[r²SCAN+rVV10] Bi2 Ca6 N1 S1 (Fm-3m): interband imaginary permittivity ε″ at 3 eV = 13, interband imaginary permittivity ε″ at 5 eV = 5.3
[r²SCAN + SOC] Be2 F8 Rb3 Tl1 (P-3m1): magnitude of the valence-band spin splitting = 0.00 meV, valence-band spin-splitting coefficient α = 0.00 eV Å, CB spin splitting = 0.00 meV, k-linear conduction-band spin-splitting coefficient = 0.00 eV Å